HSE06 ΔSCF on r2SCAN+rVV10 geometries run on AlN(101̄0) with one NH₂ on each surface Al atom and one H on each surface N atom, Al atom (in CH6AlN2; bonded to N and C, and to 2 N of the surface) of the adsorbed product of the step N-AlMe2* + N2H4 → N-AlMe(NHNH2)* + CH4 (earlier: AlMe3 monomer binds at N-H and loses Me as CH4), areal coverage of 1.08 per square nanometer (remark: its lab check passed, but had no case like this; its calibration, in a metal, may not carry over; the product may have lower forms) finished: Al 2p3/2 binding energy (referenced to the vacuum level of the adsorbate-free surface, calibrated to one measured line) = 77.24 eV